Calculated properties

Crystal & Space group & Case & Functional & Result \\
\hline
Mn2FeSn & F-43m & - & r²SCAN+rVV10 & volume 15 Å³ per atom \\
(010)-oriented Sc$_{6}$PAs$_{5}$ surface & C2/m, monoclinic & 11.4-Å-thick slab & DFT (LDA) & work function 4.3 eV \\
CaCuO2 & P4/mmm & Ga substituting for Cu, 1 in 8 & r²SCAN+SOC & density of states within about 0.4 eV of the Fermi level 0.150 states/eV per atom \\
TaRhCu$_{2}$ & I$\bar{4}$m2, tetragonal & - & vdW-DF3-opt2 & density of states within about 0.4 eV of the Fermi level 0.585 states/eV per atom \\